| Compound | Space group | Method | Energy above the convex hull [meV/atom] | Energy of cohesion [eV/atom] | D_calc [g/cm3] |
|---|---|---|---|---|---|
| Gd3RuO7 | Cmc21 | DFT (r2SCAN) | 0.0 | 6.44 | 7.84 |